* InGaZnO4 in the amorphous phase, O atom (neighbours Ga at 1.80 Å (which has 4 O), Zn at 1.86 Å (4 O), Zn at 1.94 Å (4 O); 2.52 Å from the defect) at an O vacancy (charge +2; the missing O was bonded to 1 In, 1 Ga and 1 Zn; nearest metals In at 1.7 Å, Zn at 2.1 Å, Zn at 3.0 Å, Ga at 3.1 Å and Ga at 3.4 Å): LAK ΔSCF on r2SCAN geometries (remark: not checked against measurements; a learned potential made the glass; includes a lasting rearrangement of the glass; without the cell's charged background, about 0.2 eV higher per unit of positive charge) O 1s chemical shift in binding energy, referenced to the average of all O sites in the defect-free film -0.03 eV
* vacancy–substitutional complex V_Se–Re_W in a freestanding 2H-WSe2 sheet: HSE06 hybrid DFT (remark: such sites, shapes and spins missed their lab check) net magnetic moment from spin at q = -1 0.0 μB, nearest-neighbour Re–Se distance in charge state -1 2.46 angstrom, Bader charge of Re for the defect in charge state -1 0.51 e
* α-cristobalite SiO2 (101) with silanol number αOH = 4.9 nm⁻² (single silanols), C atom (in C8H18MoN2; bonded to N and 3 C; one of 2 alike) of the adsorbed product of the step O-Mo(NtBu)2(NMe2)* + H → O-Mo(NtBu)2* + HNMe2 (earlier: Mo(NtBu)2(NMe2)2 binds at O-H and loses NMe2 as HNMe2), coverage = 0.61/nm2: HSE06 ΔSCF on r2SCAN+rVV10 geometries (remark: its lab check passed, but had no case like this; the product may have lower forms) C 1s XPS binding energy referred to the vacuum level of the surface before adsorption and calibrated to a single measured peak 291.22 eV
* β-Si3N4 (space group P63/m), Ca migration by the interstitial mechanism, path: the lowest for long-range travel along one line, charge +2: HSE06 hybrid DFT (remark: not checked against measurements) E_mig 0.15 eV, migration volume (positive if pressure raises the barrier) 0.5 Å³, dE_m/dε for in-plane biaxial strain, (001) plane (ε > 0 in tension) -24 meV/%, dE_m/dε (uniaxial stress ∥ [100], tensile ε > 0) -7 meV/%